DFT results

| formula | system | method | remark | result |
|---|---|---|---|---|
| reaction Mo(C6H6)(CO)3* → Mo(cyclo[CCHCHCHCHCH])(CO)3* + H* on Mo(110) | - | rev-vdW-DF2 | this method puts whole depositions too far uphill | reaction energy at infinite separation of the adsorbed species -0.20 eV |
| amorphous Al2O3 with 7.2 OH per nm² | reaction WF6 → WF5* + F*, 1.11 nm² cell | r2SCAN+rVV10 | not checked against measurements; one patch of a glass that a learned potential made; other bonds change too; the slab has a lower form | reaction energy from the separated reactants to the adsorbed products -1.61 eV |
| SiF2CH3* → SiFCH3* + F* on Ru/Si-terminated RuSi(110) with the CsCl structure | - | rev-vdW-DF2 | not checked against measurements | reaction energy at infinite separation of the adsorbed species 0.55 eV |
| H-transfer step from adsorbed CH3CHCHC to the Ir(211) surface, CH3CHCHC* → CH2CHCHC* + H* | - | rev-vdW-DF2 | not checked against measurements | reaction energy at infinite separation of the adsorbed species -0.61 eV |
| decomposition of adsorbed HCOOH to adsorbed HCO and adsorbed OH on the Co(0001) surface | - | optB88-vdW//rev-vdW-DF2 | not checked against measurements | reaction energy at infinite separation of the adsorbed species -0.36 eV |
| CCCC(ads) → 2 C2(ads) on Rh(111) | - | r2SCAN+rVV10//rev-vdW-DF2 | not checked against measurements; the slab's lower magnetic state isn't used | reaction energy at infinite separation of the adsorbed species 0.04 eV |
| *CH3CHCH3 → *CH3CCH3 + *H on Al3Ti(110) (Al-terminated) | - | optB88-vdW//rev-vdW-DF2 | not checked against measurements | reaction energy at infinite separation of the adsorbed species 0.44 eV |
| H–P bond scission of PH* to H* + P* over Ru(0001) | - | optB88-vdW//rev-vdW-DF2 | not checked against measurements | reaction energy at infinite separation of the adsorbed species -0.57 eV |
| (101) surface of α-cristobalite SiO2 with a single-silanol density of 4.9 nm⁻² | etch step (*O)3TiF + HF(g) + H2O(g) → (*O)2TiF2···*OH + H2O(g) (HF adding across the Ti-O back bond, with H2O as the proton's relay; Ti in place of the reacting Si atom), 1.63 nm² supercell | r2SCAN+rVV10 | not checked against measurements | reaction energy from separated reactants to separated products -0.73 eV; ΔE on going from isolated reactants to isolated products at the preferred site among those tested -1.00 eV; energy of reaction from infinitely separated reactants to surface-bound products prior to desorption -1.58 eV |
| bare C54 TiSi2(001) surface | reaction [C4H9S]* + MoO2Cl2 → Cl* + [C4H9S]MoO2Cl at a full inhibitor layer of butanethiol (bound by BuSH → C4H9S* + H*; 5.1 per nm²), 1.57 nm² surface unit cell | optB88-vdW//r2SCAN+rVV10 | not checked against measurements; the slab has a lower form | reaction energy from the separated reactants to the separated products 0.33 eV |
| decomposition RhH(PF3)3* → Rh(PF3)3* + H* over MnP-structured RhSi (011), Si termination, axes b < a < c | - | r2SCAN+rVV10//rev-vdW-DF2 | this method puts whole depositions too far uphill | reaction energy at infinite separation of the adsorbed species -0.38 eV |
| clean W(110) surface | reaction MoOCl4 → MoOCl3* + Cl* at a full inhibitor layer of (dimethylamino)trimethylsilane (bound by SiMe3(NMe2) → SiC5H14N* + ½ H2; 2.0 per nm²), 1.48 nm² surface unit cell | r2SCAN+rVV10 | not checked against measurements; other bonds change too; the inhibitors move aside, over an unknown barrier | reaction energy from the separated reactants to the adsorbed products -4.85 eV |